Simulation summary

1. FeMg2O4 (I41/amd): r2SCAN+U net spin moment 0.6 μB/atom
2. Gd6WO12 (R-3): r2SCAN+U net spin moment 0.0 μB/atom
3. Lu2O2Te (I4/mmm): r2SCAN+rVV10 net spin moment 0.0 μB/atom
4. Sc2YCeO6 (P21/m): r2SCAN+U (remark: the magnetic order is undecided) net spin moment 0.0 μB/atom